Simulation summary

According to r2SCAN, CuMgInTe3 [Cm] has a ρ of 5.14 g/cm3, an E_compound − E_competing phases of 25 meV per atom and a cohesive energy Ec of 3.04 eV atom⁻¹.

At the r2SCAN level, Ce6PaO12 [R-3] shows a ρ of 6.95 g/cm3, an E_compound − E_competing phases of -28 meV per atom, a cohesive energy Ec of 7.20 eV atom⁻¹ and a Fermi-level density of states of 0.94 per eV per atom.

According to r2SCAN, ScFe2 [Fd-3m] has a ρ of 5.96 g/cm3, an E_compound − E_competing phases of -76 meV per atom, a cohesive energy Ec of 4.62 eV atom⁻¹ and a Fermi-level density of states of 0.63 per eV per atom.

At the r2SCAN level, Ruddlesden-Popper Sr2TiO4 [I4/mmm] shows a ρ of 5.01 g/cm3, an E_compound − E_competing phases of -11 meV per atom and a cohesive energy Ec of 6.15 eV atom⁻¹. When it is measured, the density is 4.7 g/cm³.

At the r2SCAN level, MnCo3Ge2 [P-3m1] shows a ρ of 8.89 g/cm3, an E_compound − E_competing phases of 52 meV per atom, a cohesive energy Ec of 4.36 eV atom⁻¹ and a Fermi-level density of states of 0.30 per eV per atom.

At the HSE06 level, LaN2 [C2/c] shows a ρ of 6.36 g/cm3 and an E_compound − E_competing phases of 108 meV per atom.

According to r2SCAN, CsMgScS3 [Cmcm] has a ρ of 3.12 g/cm3, an E_compound − E_competing phases of 34 meV per atom and a cohesive energy Ec of 4.40 eV atom⁻¹.

According to vdW-DF3-opt2, ZrTe2 [P-3m1] has a ρ of 6.49 g/cm3, an E_compound − E_competing phases of -50 meV per atom and a Fermi-level density of states of 0.34 per eV per atom. Experiment gives ZrTe2 (P-3m1) a density of 6.38 g/cm³.

At the r²SCAN+U level, Gd3CuO6 [Cmmm] shows a ρ of 7.35 g/cm3 and an E_compound − E_competing phases of 70 meV per atom.

At the r2SCAN level, Y2SiTe [R-3m] shows a ρ of 5.02 g/cm3, an E_compound − E_competing phases of 11 meV per atom, a cohesive energy Ec of 5.09 eV atom⁻¹ and a Fermi-level density of states of 0.11 per eV per atom.

According to r2SCAN, Mg3TcN4 [P2/c] has a ρ of 4.68 g/cm3, an E_compound − E_competing phases of 68 meV per atom, a cohesive energy Ec of 4.48 eV atom⁻¹ and a Fermi-level density of states of 0.18 per eV per atom.

According to PBEsol, Sc5Mg4 [I4/mmm] has a ρ of 2.58 g/cm3, an E_compound − E_competing phases of 45 meV per atom and a Fermi-level density of states of 1.25 per eV per atom.

At the r2SCAN level, Y2MgIr2 [Immm] shows a ρ of 9.32 g/cm3, an E_compound − E_competing phases of -27 meV per atom, a cohesive energy Ec of 5.64 eV atom⁻¹ and a Fermi-level density of states of 0.46 per eV per atom.

At the r2SCAN level, Ti2ZnIn [P4/mmm] shows a ρ of 6.60 g/cm3, an E_compound − E_competing phases of 20 meV per atom, a cohesive energy Ec of 3.57 eV atom⁻¹ and a Fermi-level density of states of 0.34 per eV per atom.

At the r²SCANh level, Ba8In8O19 [Cm] shows a ρ of 6.39 g/cm3 and an E_compound − E_competing phases of 15 meV per atom.

According to r²SCAN+rVV10, GaSn2Bi [R3m] has a ρ of 6.42 g/cm3, an E_compound − E_competing phases of 20 meV per atom, a cohesive energy Ec of 3.08 eV atom⁻¹ and a Fermi-level density of states of 0.06 per eV per atom.

At the r2SCAN level, Cu2ZnSiTe3S [Cm] shows a ρ of 5.46 g/cm3, an E_compound − E_competing phases of 48 meV per atom and a cohesive energy Ec of 3.27 eV atom⁻¹.

According to r2SCAN, Nb3Al2C [P4_132] has a ρ of 6.41 g/cm3, an E_compound − E_competing phases of -25 meV per atom, a cohesive energy Ec of 6.23 eV atom⁻¹ and a Fermi-level density of states of 0.29 per eV per atom.

According to r2SCAN, Ba3SeO6 [R-3] has a ρ of 6.15 g/cm3, an E_compound − E_competing phases of 2 meV per atom and a cohesive energy Ec of 4.79 eV atom⁻¹.

At the r²SCAN+rVV10 level, TlPb3Se4 [Cmmm] shows a ρ of 8.32 g/cm3, an E_compound − E_competing phases of 25 meV per atom, a cohesive energy Ec of 3.38 eV atom⁻¹ and a Fermi-level density of states of 0.39 per eV per atom.

According to r2SCAN, 1T-zirconium disulfide has a ρ of 3.59 g/cm3, an E_compound − E_competing phases of -62 meV per atom and a cohesive energy Ec of 5.64 eV atom⁻¹. In the lab, it shows a density of 3.87 g/cm³ (hexagonal) and a cohesive energy of 5.98 eV per atom (heats of formation).

At the r2SCAN level, Pb2Ti3O8 [Cmc2_1] shows a ρ of 6.13 g/cm3, an E_compound − E_competing phases of 82 meV per atom and a cohesive energy Ec of 5.91 eV atom⁻¹.

According to r2SCAN, LuPdSn [P-62m] has a ρ of 10.64 g/cm3, an E_compound − E_competing phases of -99 meV per atom, a cohesive energy Ec of 4.82 eV atom⁻¹ and a Fermi-level density of states of 0.38 per eV per atom.

At the r2SCAN level, In2Ga4O9 [C2/m] shows a ρ of 6.17 g/cm3, an E_compound − E_competing phases of 9 meV per atom and a cohesive energy Ec of 4.78 eV atom⁻¹.

According to r2SCAN, CrCoSi [Pnma] has a ρ of 6.43 g/cm3, an E_compound − E_competing phases of -62 meV per atom and a cohesive energy Ec of 4.68 eV atom⁻¹.

According to r2SCAN, TiTa2C3 [Immm] has a ρ of 11.42 g/cm3, an E_compound − E_competing phases of -3 meV per atom, a cohesive energy Ec of 8.09 eV atom⁻¹ and a Fermi-level density of states of 0.29 per eV per atom.

According to r2SCAN, La4Pt3Zn [Pmm2] has a ρ of 9.68 g/cm3, an E_compound − E_competing phases of 15 meV per atom, a cohesive energy Ec of 5.31 eV atom⁻¹ and a Fermi-level density of states of 0.80 per eV per atom.

According to r²SCAN+rVV10, AuSiP [R3m] has a ρ of 7.07 g/cm3, an E_compound − E_competing phases of -92 meV per atom and a cohesive energy Ec of 4.27 eV atom⁻¹.

At the r2SCAN level, wurtzite-stannite Cu2CdSiSe4 shows a ρ of 5.41 g/cm3, an E_compound − E_competing phases of -3 meV per atom and a cohesive energy Ec of 3.43 eV atom⁻¹.

According to r2SCAN, Nd3Ga3Al2SnO14 [P321] has a ρ of 5.87 g/cm3 and an E_compound − E_competing phases of 30 meV per atom.

According to r2SCAN, ZrPtGa [P-62c] has a ρ of 11.23 g/cm3, an E_compound − E_competing phases of -87 meV per atom, a cohesive energy Ec of 5.81 eV atom⁻¹ and a Fermi-level density of states of 0.37 per eV per atom.

At the r2SCAN level, HgInAsSe [R3m] shows a ρ of 6.72 g/cm3, an E_compound − E_competing phases of 11 meV per atom, a cohesive energy Ec of 2.41 eV atom⁻¹ and a Fermi-level density of states of 0.00 per eV per atom.